Calculated properties

| Compound | Case | Method | Remark | log₁₀(k_−1/s⁻¹), reverse step, per site with θ = 1 for each reacting adsorbate, T = 300 °C |
|---|---|---|---|---|
| Al(CH3)3* + MoO2I2* → Al(CH3)3I* + MoO2I* on Mo(111) | - | harmonic transition-state theory on optB88-vdW//rev-vdW-DF2 | the same calculation in rev-vdW-DF2 missed its lab check on barriers; a pose with a barely broken bond is lower; the barrier may be far too high, as the path may not begin at the reactant's lowest pose; only an estimate, as no saddle converged; further bonds break past the saddle | -0.1 |
| decomposition of surface-bound CH3CH2I to surface-bound CH3CHI and H on Ru(0001) with 5.9 coadsorbed CH3 per nm² | 1.02 nm² cell | harmonic transition-state theory on rev-vdW-DF2 | this method missed its lab check on clean surfaces' barriers; an adsorbed state may be short-lived; the barrier may be too high, as the path starts above the reactants' lowest state | 7.1 |